Calculated properties

Calculations on hexagonal PdSe (palladium(II) selenide) [P6_3mc] with SevenNet-l3i5 (machine-learned potential) (remark: doubtful: it relaxed to a cell whose proportions differ from the given one's by over 8%) yield a total energy with respect to the P42/m structure of 67.95 meV per atom.
With MACE-MPA-0 (machine-learned potential), we obtain for hexagonal PdS (palladium sulfide) [P6_3/mmc] a total energy with respect to the P42/m structure of 201.6 meV per atom.